Simulation summary

When MoO2F⁺ → MoO2⁺ + F (gas phase) is calculated with ωB97M-V//ωB97X-D3(BJ) (remark: not checked against measurements), the dissociation energy at 0 K is 4.85 eV.
We ran CCSD(T)//ωB97X-D3(BJ) on the gas-phase dissociation SeCl(OiPr) → Se(OiPr) + Cl (remark: not checked against measurements) and found that its bond dissociation energy at 0 K is 2.61 eV.